{"compound": "FePd2Zn", "space_group": "P4/mmm", "system": "(110) surface, 3.9 Å film", "method": "PBEsol", "magnetic moment [μ_B/atom]": 0.83}
{"compound": "Zr3TiN4", "space_group": "Cmmm", "system": "neutral Zr vacancy (site 1 of 2), 32-atom cell, from the pure elements", "method": "PET-OMat-S (machine-learned potential)", "E_form [eV]": 2.40}
{"compound": "TaZr2Si2", "space_group": "P4/mbm, no. 127", "system": "(100) slab, 17.1 Å thick layer", "method": "PBEsol", "DOS within ~0.2 eV of EF [states/eV per atom]": 0.708}
{"compound": "Nb3TiCN3", "space_group": "Pm-3m, no. 221", "system": "neutral vacancy on the carbon sublattice (V_{C}), simulation box of 32 atoms", "method": "SCAN+rVV10", "DOS within ~0.4 eV of EF [states/eV per atom]": 0.433}
{"compound": "Bi6TaO12", "space_group": "R-3, no. 148", "system": "neutral interstitial helium atom (He_{i}), 38 atoms per supercell, pure elements as reference", "method": "r²SCAN", "remark": "doubtful: the cells may differ in a second way, such as a distortion that only some of them made, so their differences needn't come from the stated change", "E_form [eV]": 0.20}
{"compound": "RhPd8", "space_group": "I4/mmm", "method": "HSE06", "DOS within ~0.4 eV of EF [states/eV per atom]": 1.284}
{"compound": "CuMnZr2", "space_group": "P4/mmm, no. 123", "method": "PBEsol+DMFT", "highest long-lived on-site d-electron moment in the paramagnetic (PM) phase [Bohr magnetons]": 0.275, "largest instantaneous d-electron local moment [Bohr magnetons]": 1.853}
{"compound": "Ag3Cu5Ti", "space_group": "Imm2, no. 44", "method": "EAM (force field)", "remark": "doubtful: the cell and its end members may not have kept one structure", "mixing enthalpy with respect to I4/mmm TiCu8 and I4/mmm TiAg8 [meV atom⁻¹]": 47.70}
{"compound": "Nb2PdS2Se4", "space_group": "C2/m, no. 12", "system": "freestanding sheet, thickness of 2 layers", "method": "r2SCAN+rVV10", "DOS within ~0.2 eV of EF [states/eV per atom]": 0.156}
{"compound": "PtNiAl3", "space_group": "P3m1", "system": "Co substituting for Pt, 1 in 6", "method": "PBEsol", "DOS within ~0.4 eV of EF [states/eV per atom]": 0.268}
{"compound": "Zn2CdMg2Se5", "space_group": "Imm2, no. 44", "method": "HSE06", "a-axis lattice constant [Å]": 4.153, "lattice parameter b [Å]": 20.76, "unit-cell edge length c [Å]": 5.924, "density [g cm⁻³]": 4.465, "nearest-neighbor distance averaged over all atoms [Å]": 2.513, "shortest interatomic distance [Å]": 2.471}
{"compound": "MoNbTa2B4", "space_group": "Amm2, no. 38", "system": "neutral vacancy on the boron sublattice (V_{B}) (site 1 of 3), simulation box of 24 atoms", "method": "BEEF-vdW", "DOS within ~0.4 eV of EF [states/eV per atom]": 0.282}
{"compound": "Zr2Pd3Te10", "space_group": "P-1", "system": "neutral Te vacancy (site 5 of 5), 30-atom cell", "method": "rev-vdW-DF2", "remark": "doubtful: the average over energy may be far from the value at the Fermi level itself, and can even change the other way", "DOS within ~0.4 eV of EF [states/eV per atom]": 0.471}
{"compound": "InTi2ScC", "space_group": "P4/mmm, no. 123", "system": "neutral vacancy on the carbon sublattice (V_{C}), 30 atoms per supercell, pure elements as reference", "method": "HSE06", "remark": "doubtful: it includes the strain energy of another functional's geometry", "E_form [eV]": 3.17}
{"compound": "GaZr3Hf3Sb2", "space_group": "P-62m, no. 189", "system": "(10-10) slab, 19.5 Å thick layer", "method": "r²SCAN", "nearest-neighbor distance averaged over all atoms [Å]": 2.833, "slab thickness between the outermost nuclei [Å]": 17.80, "shortest interatomic distance [Å]": 2.675}
{"compound": "Sn4GeS4Se6", "space_group": "Cm, no. 8", "system": "freestanding sheet, 1L nanosheet", "method": "r2SCAN+D3(BJ)", "nearest-neighbor distance averaged over all atoms [Å]": 2.580, "thickness between the outermost atoms [Å]": 3.388, "a-axis lattice constant [Å]": 3.721, "lattice parameter b [Å]": 32.05}
{"compound": "V2ScB6", "space_group": "P6/mmm, no. 191", "method": "PBEsol+DMFT", "highest long-lived on-site d-electron moment in the paramagnetic (PM) phase [Bohr magnetons]": 0.148, "largest instantaneous d-electron local moment [Bohr magnetons]": 1.781}
{"compound": "CdP2", "space_group": "Pna21", "system": "Sn substituting for P (site 2 of 2), 1 in 16", "method": "LDA", "ΔE_sub [eV]": 1.30}
{"compound": "MgRu2Al3", "space_group": "P4/mmm", "method": "SevenNet-l3i5 (machine-learned potential)", "bulk modulus K [GPa]": 117}
{"compound": "Ti4SiN2", "space_group": "Cmcm, no. 63", "system": "neutral nitrogen self-interstitial (N_{i}), 42 atoms per supercell, pure elements as reference", "method": "MACE-MPA-0 (machine-learned potential)", "E_form [eV]": -1.15}
{"compound": "YRh3Cu2", "space_group": "P6/mmm", "method": "HSEsol", "DOS within ~0.4 eV of EF [states/eV per atom]": 0.648}
{"compound": "B2 NpAs", "system": "(110) slab, 12.1 Å thick layer", "method": "PBEsol", "surface formation energy [J/m2]": 1.10}
{"compound": "Al7GaAs4Sb4", "space_group": "R3m, no. 160", "method": "M05-2X", "calculated largest energy gap near the Fermi level [eV]": 3.217, "calculated HOMO-LUMO gap [eV]": 3.217}
{"compound": "Au3SbBi2", "space_group": "Cmcm, no. 63", "system": "(100) slab, 20.4 Å thick layer", "method": "PBEsol", "electron work function [eV]": 4.30}
{"compound": "VNbO5", "space_group": "P2_1/m, no. 11", "system": "(010) slab, 3.7 Å thick layer", "method": "HISS", "calculated Eg^dir [eV]": 4.632}
{"compound": "SrZn2Al5", "space_group": "Immm", "system": "Tl substituting for Al (7-fold site), 1 in 20", "method": "PBEsol", "DOS within ~0.4 eV of EF [states/eV per atom]": 0.305}
{"compound": "Cr2FeS4", "space_group": "C2/m, no. 12", "method": "PBEsol+DMFT", "highest long-lived on-site d-electron moment in the paramagnetic (PM) phase [Bohr magnetons]": 0.829, "largest instantaneous d-electron local moment [Bohr magnetons]": 2.132, "quasiparticle mass renormalization": 1.882}
{"compound": "Sc8P3Te3S", "space_group": "R-3m, no. 166", "system": "neutral sulfur self-interstitial (S_{i}), 30 atoms per supercell, pure elements as reference", "method": "PET-MAD-S 1.6 (machine-learned potential)", "E_form [eV]": -4.63}
{"compound": "Sc3Ru2NiSn3", "system": "(10-10) film, about 13 Å thick (on the ordered crystal's own axes), with Lu for the outermost Sc", "method": "PBEsol", "nearest-neighbor distance averaged over all atoms [Å]": 2.668, "thickness between the outermost atoms [Å]": 11.41, "nearest-neighbour distance from a substitution site to the rest of the slab [Å]": 2.680}
{"compound": "Ag8Cu", "space_group": "R-3", "system": "(0001) surface, 20.8 Å film", "method": "r²SCAN", "nearest-neighbor distance averaged over all atoms [Å]": 2.822, "slab thickness between the outermost nuclei [Å]": 18.56, "shortest interatomic distance [Å]": 2.809}
{"compound": "Hf3Ti2C2N3", "space_group": "Imm2", "method": "r²SCAN", "DOS within ~0.2 eV of EF [states/eV per atom]": 0.296}
{"compound": "Mg6PSe5", "space_group": "Cm, no. 8", "system": "near configuration", "method": "HSE06", "calculated largest energy gap near the Fermi level [eV]": 2.436, "calculated HOMO-LUMO gap [eV]": 2.436}